Computed values

When N on O's site near the interface of amorphous HfO2 on amorphous In3GaZn2O8 (0.5 Å into the amorphous In3GaZn2O8 from interface 1) is calculated with HISS (remark: one site in one model; a metastable level in HSE06; includes a wider rearrangement of the stack; its depth differs with its charge; the same calculation in HSE06 missed its lab check), the transition level above valence band of amorphous In3GaZn2O8 (+4/+3) is 1.89 eV.